Calculations on a H substitutional on O in o-HfO₂ in Pca2₁, orthorhombic (Wyckoff 4a site, coordinated by 4 Hf and 3 O, mean neighbour distance 2.33 Å) with DD-RSH-CAM (remark: this charge state isn't settled) yield a nearest-neighbor H-Hf distance (charge state -4) of 1.94 Å, an off-centre displacement of the H atom at charge -4 of 1.49 Å, a nearest-neighbor H-Hf distance (charge state -5) of 1.95 Å and an off-centre displacement of the H atom at charge -5 of 1.46 Å. With DFT (r2SCAN), we obtain for interstitial H in ordered Hf₀.₅Zr₀.₅O₂ in Cmmm, orthorhombic (remark: this charge state isn't settled) a nearest-neighbor H-Hf distance (charge state -5) of 2.10 Å.